Simulation summary

DFT-r2SCAN predicts that cubic ZnUSr₂O₆ (Fm3̄m) has a bulk modulus of 130 GPa.
SevenNet-0 (machine-learned potential) predicts that orthorhombic Zn₂SrO₃ (Immm) has a bulk modulus of 115 GPa.
DFT-r2SCAN gives tetragonal Ni₅Fe₂Nb (I4/mmm) a bulk modulus of 201 GPa.
Tersoff (force field) gives 2H-elemental silicon a bulk modulus of 98 GPa. Measurements on Si (diamond, Fd-3m) find a bulk modulus of 98 GPa.
PET-OMat-S (machine-learned potential) predicts that monoclinic CuLi₇ (C2/m) has a bulk modulus of 17 GPa.
PET-MAD-S 1.6 (machine-learned potential) gives Mg4Sn2S3Te3 (P3m1) a bulk modulus of 54 GPa.
PET-MAD-S 1.6+D3(BJ) (machine-learned potential) predicts that In2TeSe (P-6m2) (P-6m2 order with 0% unlike pairs) has a bulk modulus of 27 GPa.
DFT-r2SCAN gives orthorhombic Cd₂Ni₃Pt₃ (Pmmm) a bulk modulus of 181 GPa.
PET-OMat-S (machine-learned potential) predicts that rhombohedral TaCoNi₂O₆ (R3) has a bulk modulus of 181 GPa.
SevenNet-0 (machine-learned potential) predicts that orthorhombic SnIn₂La₆Ge (F222) has a bulk modulus of 34 GPa.
DFT-PBEsol predicts that orthorhombic Zr₂BC (Cmcm) has a bulk modulus of 205 GPa.
vdW-DF-cx predicts that tetragonal ZnPt₅ (P4/mmm) has a bulk modulus of 245 GPa.
PET-OMat-S (machine-learned potential) gives trigonal Ta₃TiC₂Pb₂ (P3m1) (lattice fixed to that of Ta₃TiC₂Ge₂) a bulk modulus of 292 GPa.
PET-MAD-S 1.6 (machine-learned potential) gives In4Al3P5As2 (R3m) a bulk modulus of 67 GPa.
PET-OMat-S (machine-learned potential) gives VMoPd10 (C2/m) a bulk modulus of 176 GPa.
DFT (LDA) predicts that tetragonal Pd₅VAs (P4/mmm) has a bulk modulus of 202 GPa.
MACE-MPA-0 (machine-learned potential) predicts that trigonal TiSi₃VC₅ (P3m1) has a bulk modulus of 175 GPa.
DFT-PBEsol predicts that trigonal Mo₂Ta₃Nb₄ (P3̄m1) (lattice fixed to that of Nb₄W₃Mo₂) has a bulk modulus of 243 GPa.
DFT-HSE06 gives trigonal NiPdCs₂H₆ (P3̄m1) a bulk modulus of 23 GPa.
optB88-vdW predicts that tetragonal GaBP₂ (P4̄m2) has a bulk modulus of 104 GPa.
PET-OMat-S (machine-learned potential) predicts that ZnSnBi2 (P4/mmm) has a bulk modulus of 46 GPa.
PET-OMat-S (machine-learned potential) gives orthorhombic AlNi₈Gd₂Ge (Immm) a bulk modulus of 134 GPa.
rev-vdW-DF2 gives trigonal Sn₂ZrS₆ (P3̄1m) a bulk modulus of 32 GPa.
SevenNet-0 (machine-learned potential) predicts that trigonal Ru₇Ir₅ (P3m1) has a bulk modulus of 307 GPa.